Simulation summary

Compound	Symmetry	Case	Theory	Magnetic moment per atom [Bohr magnetons per atom]
tetragonal MnCo2Ni9	P4/mmm, tetragonal	at 4 GPa	WC	1.02